First-principles data

crystal & symmetry & case & functional & frequency of the lowest Γ-point optical mode (negative values denote imaginary frequencies) [cm⁻¹] \\
\hline
CdSe (cadmium(II) selenide) & P4$_{2}$/mnm & shear strain of +2.4% between the [110] and [001] directions & HSE06 & 17.52 \\